At the r2SCAN meta-GGA level, a 2D slab of ZrSnSe4 (in-plane strain: -0.5%, biaxial) shows a work function of 6.1 eV.